Simulation summary

CaHPO4 (dibasic calcium phosphate) (P1); DFT-r2SCAN; net spin moment: 0.00 μ_B/atom
Ga6PdCa (P4/mmm); DFT-r2SCAN; net spin moment: 0.00 μ_B/atom
diamond (carbon); DFT-r2SCAN; net spin moment: 0.00 μ_B/atom
HfSiO4 (I41/amd); DFT-r2SCAN; net spin moment: 0.00 μ_B/atom
Ni2Ga (P63/mmc); DFT-r2SCAN; net spin moment: 0.00 μ_B/atom
BaPd2Sn (P63/mmc); r²SCAN+rVV10; net spin moment: 0.00 μ_B/atom
NbSbO5 (C2/c); DFT-r2SCAN; net spin moment: 0.00 μ_B/atom
Y2P4O13 (C2/c); DFT-r2SCAN; net spin moment: 0.00 μ_B/atom
Co2Sm3Ge4 (C2/m); DFT-r2SCAN (remark: 4f moments left out); net spin moment: 0.00 μ_B/atom
Mg2InPN4 (Pmn21); DFT-r2SCAN; net spin moment: 0.00 μ_B/atom
double perovskite strontium yttrium niobate; DFT-r2SCAN; net spin moment: 0.00 μ_B/atom
Pd3Se2 (R32); DFT-r2SCAN; net spin moment: 0.00 μ_B/atom
V3GaO9 (C2/c); DFT-r2SCAN; net spin moment: 0.00 μ_B/atom
Pt2V8O15 (C2/c); r²SCAN+U; net spin moment: 0.56 μ_B/atom
ZnHg2S3 (Cmc21); DFT-r2SCAN; net spin moment: 0.00 μ_B/atom
mazorite (tribarium phosphate); DFT-r2SCAN; net spin moment: 0.00 μ_B/atom